Simulation summary

With HSE06 hybrid DFT, we obtain for Al4GaAs5 (P2_1) a computed least direct gap of 2.24 eV, a computed band gap with spin-orbit coupling of 2.06 eV, a density of 4.00 g/cm³ and an energy above competing phases of 9 meV/atom. With HSE06 hybrid DFT, we obtain for CsScO2 (Pbca) a computed least direct gap of 5.50 eV and a computed band gap with spin-orbit coupling of 5.50 eV. With HSE06 hybrid DFT, we obtain for Sn3Ge4Si (P-43m) a computed least direct gap of 0.46 eV. Calculations on CsRbHfO3 (Pnma) with HSE06 hybrid DFT yield a computed least direct gap of 5.26 eV and a computed band gap with spin-orbit coupling of 5.25 eV. Calculations on MnLiNaTe2 (P3m1) with HSE06 hybrid DFT yield a computed least direct gap of 2.70 eV. With HSE06 hybrid DFT, we obtain for Ir2SrO6 (P-31m) a computed least direct gap of 1.37 eV. Calculations on BiLiGeS4 (P4/nnc) with HSE06 hybrid DFT yield a computed least direct gap of 2.27 eV. With HSE06 hybrid DFT, we obtain for CaGdTiTaO7 (Imma) a computed least direct gap of 4.57 eV. With HSE06 hybrid DFT, we obtain for LuSbTe3 (R-3m) a computed least direct gap of 1.07 eV. With HSE06 hybrid DFT, we obtain for GaSiCN (P3m1) a computed least direct gap of 3.93 eV and a density of 4.77 g/cm³. With HSE06 hybrid DFT, we obtain for BiAlZnTe (P3m1) a computed least direct gap of 1.05 eV. Calculations on Hf2La2O5S2 (I4/mmm) with HSE06 hybrid DFT yield a computed least direct gap of 3.28 eV and a computed band gap with spin-orbit coupling of 3.21 eV. Calculations on CuKS2 (Cmcm) with r²SCANh yield a computed least direct gap of 1.73 eV, a density of 2.37 g/cm³ and an energy above competing phases of 65 meV/atom. With HSE06+D3, we obtain for BiSiSe3 (R-3) a computed least direct gap of 1.14 eV, a density of 6.12 g/cm³ and an energy above competing phases of -20 meV/atom. With HSE06 hybrid DFT, we obtain for AlMgAsSe (Pmm2) a computed least direct gap of 2.40 eV, a computed band gap with spin-orbit coupling of 2.34 eV, a density of 3.47 g/cm³ and an energy above competing phases of 30 meV/atom. With r²SCAN+rVV10, we obtain for InZn3PSe3 (R3m) a computed least direct gap of 1.36 eV.